DFT (PBEsol) gives an In adatom on Ru(0001) (remark: the same calculation in r2SCAN+rVV10 missed its lab check on metal adatoms) an E_b of the adatom relative to the free atom (negative = bound) of -3.517 eV. RPBE gives a single ruthenium adatom on Cu(111) whose surface layer is a quarter Zr (remark: the same calculation in r2SCAN+rVV10 missed its lab check on metal adatoms; the adatom is metastable, as it's lower once it enters or rearranges the surface; the added element's arrangement is assumed) an E_b of the adatom relative to the free atom (negative = bound) of -4.672 eV. r2SCAN+rVV10 gives an adsorbed Ru monomer on compressively strained W(110) (1.5%, biaxial) (remark: this method missed its lab check on metal adatoms) an E_b of the adatom relative to the free atom (negative = bound) of -6.665 eV. DFT (PBEsol) gives a single Cu adatom on two layers of pseudomorphic Mo on Ta(110) (remark: the same calculation in r2SCAN+rVV10 missed its lab check on metal adatoms; the added element's arrangement is assumed) an E_b of the adatom relative to the free atom (negative = bound) of -3.670 eV. RPBE predicts that a single ruthenium adatom on Mo(110) whose surface layer is a quarter Ga (remark: the same calculation in r2SCAN+rVV10 missed its lab check on metal adatoms; the added element's arrangement is assumed) has an E_b of the adatom relative to the free atom (negative = bound) of -5.286 eV.